Simulation summary

[r2SCAN+rVV10] amorphous In95Al5 oxide (remark: a learned potential made the glass; this method failed its lab check; its conductivities tend to be low): kAF (T = 600 K) = 0.879 W/m·K
[r2SCAN+rVV10] amorphous aluminum silicon oxynitride (Al₀.₇Si₀.₃O₀.₉₆₇N₀.₄₅₅) (remark: a learned potential made the glass; this method failed its lab check; its conductivities tend to be low): kAF (T = 600 K) = 1.76 W/m·K
[r2SCAN+rVV10] amorphous Si53Y30La17 oxide (remark: a learned potential made the glass; this method failed its lab check; its conductivities tend to be low): kAF (T = 600 K) = 0.780 W/m·K
[r2SCAN+rVV10] amorphous Si38As29Se33 (remark: a learned potential made the glass; this method failed its lab check; its conductivities tend to be low): kAF (T = 100 K) = 0.147 W/m·K, kAF (T = 150 K) = 0.162 W/m·K, kAF (T = 200 K) = 0.171 W/m·K, kAF (T = 250 K) = 0.175 W/m·K, kAF (T = 400 K) = 0.181 W/m·K, kAF (T = 500 K) = 0.183 W/m·K
[r2SCAN+rVV10] amorphous tin indium gallium oxide (In/(Sn+In+Ga) = 0.3, Ga/(Sn+In+Ga) = 0.22) (remark: a learned potential made the glass; this method failed its lab check; its conductivities tend to be low): kAF (T = 100 K) = 0.443 W/m·K, kAF (T = 150 K) = 0.587 W/m·K, kAF (T = 200 K) = 0.686 W/m·K, kAF (T = 250 K) = 0.755 W/m·K, kAF (T = 400 K) = 0.862 W/m·K, kAF (T = 500 K) = 0.895 W/m·K
[r2SCAN+rVV10] amorphous Hf₀.₅Nb₀.₃₇Ta₀.₁₃Ox (remark: a learned potential made the glass; this method failed its lab check; its conductivities tend to be low): kAF (T = 100 K) = 0.353 W/m·K, kAF (T = 150 K) = 0.482 W/m·K, kAF (T = 200 K) = 0.579 W/m·K, kAF (T = 250 K) = 0.652 W/m·K, kAF (T = 400 K) = 0.777 W/m·K, kAF (T = 500 K) = 0.817 W/m·K
[r2SCAN+rVV10] amorphous Hf40Ta35Ba25 oxide (remark: a learned potential made the glass; this method failed its lab check; its conductivities tend to be low): kAF (T = 600 K) = 0.681 W/m·K
[r2SCAN+rVV10] amorphous Hf₀.₆₂Nb₀.₂₃Sc₀.₁Zr₀.₀₅Ox (remark: a learned potential made the glass; this method failed its lab check; its conductivities tend to be low): kAF (T = 600 K) = 0.996 W/m·K